First-principles data

When MnFeCoGe (F-43m, #216) is calculated with DFT-r2SCAN, the rigidity modulus is 97 GPa and the Young's modulus E is 251 GPa.
We ran DFT-r2SCAN on GaNb3O9 (C2/c) and found that its E_f is -2.6 eV atom⁻¹.